PBEsol predicts that m-HfO2 (P21/c) (epitaxially strained to the (111) plane of the polar phase at -1% biaxial strain, in its own lowest-energy orientation) (remark: not checked against measurements; the monoclinic phase is strongly distorted) has a shortest axis of the pseudocubic unit cell of 5.037 Å, an intermediate pseudocubic lattice parameter of 5.150 Å and a longest pseudocubic lattice constant of 5.362 Å.
r²SCAN+rVV10 predicts that Ge-doped t-Hf0.5Zr0.5O2 (P42/nmc, 6.25% Ge on cation sites) (film constrained in plane to the (001) net of the polar phase, biaxially strained by -3%, own lowest-energy orientation, alloy modeled by one Hf15Zr15Ge2O64 SQS) (remark: not checked against measurements; the tetragonal cell is distorted, and is tetragonal only on average) has a shortest axis of the pseudocubic unit cell of 4.867 Å, an intermediate pseudocubic lattice parameter of 5.119 Å and a longest pseudocubic lattice constant of 5.282 Å.
PBEsol predicts that antipolar o-Hf0.5Zr0.5O2 (Pbca) containing 6.25% La and 6.25% Y on a cation basis plus compensating V_O on 3.12% of the O sublattice (zero pressure, one Hf14Zr14La2Y2O62 SQS) (remark: not checked against measurements) has a shortest axis of the pseudocubic unit cell of 5.064 Å, an intermediate pseudocubic lattice parameter of 5.139 Å and a longest pseudocubic lattice constant of 5.260 Å.
r²SCAN+rVV10 gives Ti-doped t-Hf0.5Zr0.5O2 (P42/nmc, 6.25% Ti on cation sites) (film constrained in plane to the (001) net of the polar phase, biaxially strained by 0%, own lowest-energy orientation, alloy modeled by one Hf15Zr15Ti2O64 SQS) (remark: not checked against measurements) a shortest axis of the pseudocubic unit cell of 5.019 Å, an intermediate pseudocubic lattice parameter of 5.065 Å and a longest pseudocubic lattice constant of 5.243 Å.
LDA predicts that titanium-doped ZrO2 in the polar Pca2_1 phase, Ti on 6.25% of cation sites (film constrained in plane to the (111) net of the polar phase, biaxially strained by +1%, own lowest-energy orientation, alloy modeled by one Zr30Ti2O64 SQS) (remark: not checked against measurements) has a shortest axis of the pseudocubic unit cell of 5.011 Å, an intermediate pseudocubic lattice parameter of 5.026 Å and a longest pseudocubic lattice constant of 5.228 Å.
r2SCAN predicts that antipolar orthorhombic (Pbca) HfO2 with Ba on 3.12% of the cation sites and compensating vacancies on 1.56% of the O sites (clamped to the polar phase's (111) plane at 0% biaxial strain, in its own lowest orientation, one quasi-random Hf31BaO63 cell) (remark: not checked against measurements) has a shortest axis of the pseudocubic unit cell of 5.026 Å, an intermediate pseudocubic lattice parameter of 5.095 Å and a longest pseudocubic lattice constant of 5.261 Å.
r²SCAN+rVV10 predicts that P42/nmc tetragonal ZrO2, Co on 6.25% of cation sites, compensating O vacancies on 3.12% of O sites (zero pressure, one Zr30Co2O62 SQS) (remark: not checked against measurements) has a shortest axis of the pseudocubic unit cell of 5.077 Å, an intermediate pseudocubic lattice parameter of 5.082 Å and a longest pseudocubic lattice constant of 5.165 Å.
r²SCAN+rVV10 gives antipolar orthorhombic (Pbca) ZrO2 doped with 3.12 cat.% Ba, charge-compensated by oxygen vacancies on 1.56% of the O sites (film constrained in plane to the (001) net of the polar phase, biaxially strained by +3%, own lowest-energy orientation, alloy modeled by one Zr31BaO63 SQS) (remark: not checked against measurements) a shortest axis of the pseudocubic unit cell of 4.924 Å, an intermediate pseudocubic lattice parameter of 5.214 Å and a longest pseudocubic lattice constant of 5.450 Å.
r²SCAN+rVV10 predicts that monoclinic (P21/c) HfO2 with Si on 6.25% of the cation sites (clamped to the polar phase's (001) plane at -2% biaxial strain, in its own lowest orientation, one quasi-random Hf30Si2O64 cell) (remark: not checked against measurements) has a shortest axis of the pseudocubic unit cell of 4.888 Å, an intermediate pseudocubic lattice parameter of 5.165 Å and a longest pseudocubic lattice constant of 5.312 Å.
r2SCAN gives the P21/c monoclinic phase of Hf0.5Zr0.5O2 with Sc dopants at 6.25% of cation sites and charge-neutralizing O vacancies at 1.56% of sites (film constrained in plane to the (001) net of the polar phase, biaxially strained by -2%, own lowest-energy orientation, alloy modeled by one Hf15Zr15Sc2O63 SQS) (remark: not checked against measurements) a shortest axis of the pseudocubic unit cell of 4.950 Å, an intermediate pseudocubic lattice parameter of 5.152 Å and a longest pseudocubic lattice constant of 5.384 Å.
PBEsol predicts that silicon-doped ZrO2 in the polar Pca2_1 phase, Si on 6.25% of cation sites (film constrained in plane to the (001) net of the polar phase, biaxially strained by -1%, own lowest-energy orientation, alloy modeled by one Zr30Si2O64 SQS) (remark: not checked against measurements) has a shortest axis of the pseudocubic unit cell of 4.988 Å, an intermediate pseudocubic lattice parameter of 5.081 Å and a longest pseudocubic lattice constant of 5.237 Å.
r²SCAN+rVV10 gives scandium- and fluorine-doped tetragonal HfO2 (space group P42/nmc) with Sc on 6.25% of the cation sites and F on 3.12% of the anion sites (zero pressure, one Hf30Sc2O62F2 SQS) (remark: not checked against measurements) a shortest axis of the pseudocubic unit cell of 5.052 Å, an intermediate pseudocubic lattice parameter of 5.055 Å and a longest pseudocubic lattice constant of 5.181 Å.
HSE06 gives Sn-doped t-ZrO2 (P42/nmc, 6.25% Sn on cation sites) (zero pressure, one Zr30Sn2O64 SQS) (remark: not checked against measurements) a shortest axis of the pseudocubic unit cell of 5.077 Å, an intermediate pseudocubic lattice parameter of 5.077 Å and a longest pseudocubic lattice constant of 5.223 Å.
r2SCAN gives antipolar o-ZrO2 (Pbca) containing 3.12% Al and 3.12% Y on a cation basis plus compensating V_O on 1.56% of the O sublattice (zero pressure, one Zr30AlYO63 SQS) (remark: not checked against measurements) a shortest axis of the pseudocubic unit cell of 5.050 Å, an intermediate pseudocubic lattice parameter of 5.106 Å and a longest pseudocubic lattice constant of 5.261 Å.
r2SCAN predicts that antipolar orthorhombic (Pbca) ZrO2 with Lu on 6.25% of the cation sites and compensating vacancies on 1.56% of the O sites (stress-free, one quasi-random Zr30Lu2O63 cell) (remark: not checked against measurements) has a shortest axis of the pseudocubic unit cell of 5.057 Å, an intermediate pseudocubic lattice parameter of 5.121 Å and a longest pseudocubic lattice constant of 5.275 Å.
PBEsol predicts that monoclinic (P21/c) HfO2 with uncompensated vacancies on 1.56% of the O sites (clamped to the polar phase's (111) plane at -2% biaxial strain, in its own lowest orientation, Hf32O63 cell) (remark: not checked against measurements; the monoclinic phase is strongly distorted) has a shortest axis of the pseudocubic unit cell of 5.014 Å, an intermediate pseudocubic lattice parameter of 5.144 Å and a longest pseudocubic lattice constant of 5.333 Å.